First-principles data

According to r²SCAN, a neutral Hf vacancy in HfZr3O8 (I-42m) (Hf-rich) (remark: ends as O on Hf's site beside a vacancy of O) has a unrelaxed formation energy of 18.39 eV and a change of net moment of 2 μB.
At the r²SCAN level, the N-Si pair (NO–SiLa) in hexagonal La2O3 (remark: N_O–Si_La(+5) may not be converged) shows a transition level above valence band (+5/+3) of 0.86 eV.
At the r²SCAN+rVV10 level, a (001)-oriented surface of monoclinic CdSnSbP (Cc, no. 9) (outermost layer a half layer of SbP, subsurface CdSn, from the bulk band edges) shows an electron affinity of 4.60 eV.
At the HSE06 level, In on Sn's site next to In on Sn's site in rutile SnO2 (P42/mnm) shows a binding energy (positive if they attract) (Fermi level at the valence band's top) of -0.01 eV, a binding energy (positive if they attract) (Fermi level at mid-gap) of -0.39 eV, a binding energy (positive if they attract) (Fermi level at the conduction band's bottom) of -0.39 eV and a binding energy (positive if they attract) (between neutral defects) of 0.32 eV.